Computed values

| crystal | symmetry | theory | result |
|---|---|---|---|
| Rb₂SiP₄O₁₃ | P1̄, triclinic | r2SCAN | elastic constant C24 1.7 GPa; elastic constant C25 0.8 GPa; elastic constant C26 -11.0 GPa; elastic constant C34 6.2 GPa; elastic constant C35 -1.0 GPa; elastic constant C36 -0.2 GPa |
| CaFePN | P4/nmm | r2SCAN | elastic constant C11 230 GPa; elastic constant C12 102 GPa; elastic constant C13 75.9 GPa; elastic constant C33 253 GPa; elastic constant C44 79.7 GPa; elastic constant C66 100 GPa |
| Al₅Zn₇ | C2/m, monoclinic | r2SCAN | elastic constant C46 -10.1 GPa |
| Ir₅Sc₆ | Immm, orthorhombic | r2SCAN | elastic constant C44 55.2 GPa; elastic constant C55 67.1 GPa; elastic constant C66 57.8 GPa |
| MoW₄Ta | P2₁/m, monoclinic | r2SCAN | elastic constant C11 463 GPa; elastic constant C12 208 GPa; elastic constant C13 207 GPa; elastic constant C22 471 GPa; elastic constant C23 196 GPa; elastic constant C33 475 GPa |
| Ir₂ScY | P4/mmm, tetragonal | r2SCAN | elastic constant C11 230 GPa; elastic constant C12 91.4 GPa; elastic constant C13 138 GPa; elastic constant C33 225 GPa; elastic constant C44 68.1 GPa; elastic constant C66 64.7 GPa |
| Sr₂CsCl₅ | Immm, orthorhombic | r2SCAN+rVV10 | elastic constant C44 13.7 GPa; elastic constant C55 12.1 GPa; elastic constant C66 8.2 GPa |
| CuBSeS | Cc, monoclinic | r2SCAN | elastic constant C44 78.6 GPa; elastic constant C55 77.4 GPa; elastic constant C66 45.6 GPa; elastic constant C15 -7.2 GPa; elastic constant C25 4.9 GPa; elastic constant C35 -2.5 GPa |